{"compound": "low-density a-InGaZnO4 (ρ = 5.53 g/cm³)", "system": "O atom (bonded to 1 In and 2 Ga at 1.83 to 2.14 Å), quenched, defect-free, sample ID 5", "method": "HSE06 on r²SCAN geometries", "remark": "such values missed their lab check; a learned potential made the glass", "¹⁷O quadrupole coupling C_Q (eQV_zz/h) [MHz]": 5.56}